Calculated properties

We ran RPBE//r2SCAN+rVV10 on the reaction Ga(tfac)* + 2 F* → Ga vacancy + GaF2(tfac)(g) (tfac = trifluoroacetylacetonate) at a top Ga atom (originally bonded to 3 F and 2 O) on surface-fluorinated β-Ga2O3(010), 11.6 F nm⁻² (1.37 nm^2 surface supercell) (remark: not checked against measurements; a state may be metastable; the surface is metastable, as it has a lower form) and found that its energy change on desorption of the etch product is 1.33 eV.